[HSE06+D3(BJ)//r2SCAN+rVV10] cluster of 6 Mn atoms on a MoTe2 monolayer, minimum-energy configuration found, non-reacted with the surface (remark: the same calculation in r2SCAN+rVV10 missed its lab check; an atom lies within the surface; includes the cost of raising sunken adatoms to the surface; rests on an intact structure that is metastable against reacting with the surface): binding energy per atom against isolated adatoms (positive if bound) = -0.24 eV
[HSE06-D3(BJ)//r2SCAN+rVV10 with a CCSD(T) cluster correction] Si(100)(2×1)-F, one F atop each dimer atom, etch step (*Si)2(*SiF)SiF + F(g) → (*Si)2SiF2 + *SiF• (F• breaking the Si-Si dimer bond; biaxially strained by +2%), 1.23 nm² slab cell (remark: not checked against measurements): reaction energy (from the separated reactants to the product) = -3.97 eV